First-principles data

formula	system	method	remark	nearest-neighbour Se–Zr distance, charge state -2 [Å]	Se dopant offset from the lattice site at q = -2 [Å]	nearest-neighbour Se–Zr distance, charge state -4 [Å]	Se dopant offset from the lattice site at q = -4 [Å]
ferroelectric orthorhombic ZrO2	Se_O center, on the 4a site with 3 Zr + 1 O neighbours at a mean 2.23 Å	r2SCAN	this charge state isn't settled	2.47	0.44	2.47	0.44